- Ge$_{2}$TeSe in Pmc2$_{1}$, negative charge carriers (e⁻): r2SCAN with spin–orbit coupling (remark: The undoped crystal's own electrons and holes change the coefficient by 10 μV/K or more up to 10¹⁹ per cm³ at 600 K and up to 10²⁰ at 900 K, and the second set's often at heavier doping and lower temperature too. Those values, of which some even have their sign reversed, hang on the gap, and on giving electrons and holes the same relaxation time. r2SCAN usually makes a gap too narrow. HSE06 gives these bands a gap of 0.36 eV) maximum PF/τ at 300 K 9.8 ×10¹⁰ W/(m K² s), maximum PF/τ at 600 K 31 ×10¹⁰ W/(m K² s), maximum PF/τ at 900 K 69 ×10¹⁰ W/(m K² s)